{"formula": "CdSnSb2", "sg": "I-42d", "xc": "DFT-r2SCAN", "remark": "without LO-TO splitting", "highest optical phonon frequency at Γ [cm^-1]": 179}